1. L12 TaRh₃ [#221], tin substitutional on rhodium, 1 in 24: DFT-r2SCAN substitution energy 0.56 eV
2. Ti6FeIn2 [P-62m], W substituting for Ti (13-fold site), 1 in 18: DFT-r2SCAN substitution energy 1.10 eV
3. MgV₂O₄ [#141], platinum substitutional on vanadium, 1 in 8: DFT-r2SCAN (remark: doubtful: the reference from which the result counts may be unsound) substitution energy 6.24 eV
4. HfTeH₂ [#160], iodine substitutional on tellurium, 1 in 16: rev-vdW-DF2 (remark: doubtful: it includes the strain energy of another functional's geometry) substitution energy 0.72 eV
5. WMoO₄ [#187], tantalum substitutional on tungsten, under +2% of biaxial strain in the (0001) plane, 1 in 4: DFT (LDA) (remark: doubtful: it includes the strain energy of another functional's geometry) substitution energy -1.74 eV
6. Al₈PAs₃Sb₄ [#6], tin substitutional on aluminum (site 7 of 8), 1 in 16: r2SCAN+D3(BJ)-ATM substitution energy 1.49 eV
7. LiMgH₃ [#148], cadmium substitutional on lithium, 1 in 8: WC (remark: doubtful: it includes the strain energy of another functional's geometry) substitution energy 2.93 eV
8. ZrTaS₂Te₂ [#156], niobium substitutional on tantalum, 1 in 4: r2SCAN+D3(BJ) substitution energy -0.25 eV